According to r²SCAN, Ag(O2)F (C2221) has an elastic tensor component C11 of 28.3 GPa, an elastic tensor component C12 of 22.7 GPa, an elastic tensor component C13 of 16.6 GPa, an elastic tensor component C22 of 58.1 GPa, an elastic tensor component C23 of 18.3 GPa and an elastic tensor component C33 of 27.9 GPa.
According to r²SCAN, Sr2Mg2Ga (C2/c) has an elastic tensor component C11 of 44.3 GPa, an elastic tensor component C12 of 20.8 GPa, an elastic tensor component C13 of 16.1 GPa, an elastic tensor component C22 of 42.4 GPa, an elastic tensor component C23 of 18.1 GPa and an elastic tensor component C33 of 53.6 GPa.
According to r²SCAN, monoclinic ZrAs2O7 (C2/c) has an elastic tensor component C46 of 20.2 GPa.
At the r2SCAN+rVV10 level, C16H20MnN6O8 (P-1) shows an elastic tensor component C44 of 16.4 GPa, an elastic tensor component C55 of 12.5 GPa, an elastic tensor component C66 of 14.3 GPa, an elastic tensor component C14 of -1.2 GPa, an elastic tensor component C15 of -1.0 GPa and an elastic tensor component C16 of -1.4 GPa.
According to r2SCAN+rVV10, rhombohedral C3H18N3Na3O9S3 (R-3) has an elastic tensor component C11 of 43.0 GPa, an elastic tensor component C12 of 17.4 GPa, an elastic tensor component C13 of 15.4 GPa, an elastic tensor component C33 of 40.6 GPa, an elastic tensor component C44 of 3.3 GPa and an elastic tensor component C14 of -0.5 GPa.
According to r²SCAN, Hf2N2Se (Immm) has an elastic tensor component C11 of 270 GPa, an elastic tensor component C12 of 96.4 GPa, an elastic tensor component C13 of 71.6 GPa, an elastic tensor component C22 of 270 GPa, an elastic tensor component C23 of 79.2 GPa and an elastic tensor component C33 of 201 GPa.
At the r2SCAN+rVV10 level, monoclinic Cr3Te4 (C2/m) shows an elastic tensor component C46 of 2.9 GPa.
According to r²SCAN, U3O8(OH)2 (P-1) has an elastic tensor component C24 of -1.1 GPa, an elastic tensor component C25 of 9.9 GPa, an elastic tensor component C26 of -27.7 GPa, an elastic tensor component C34 of 0.7 GPa, an elastic tensor component C35 of 34.5 GPa and an elastic tensor component C36 of -21.9 GPa.